Task: estimate the ωB97M-V/SMD//B3LYP-D4 with no outer waters result for [Pt(NH3)3(H2O)]²⁺(aq) (square-planar geometry, singlet state).
Answer: lowest Wiberg bond order from Pt to ammonia 0.43, highest Wiberg bond order from Pt to ammonia 0.51 and Pt–OH2 Wiberg bond index 0.30